First-principles data

- MnFeCo2 in P2/m, +1.2% biaxial strain in the (010) plane: GGA-PBEsol cell volume per atom 11.1 Å3/atom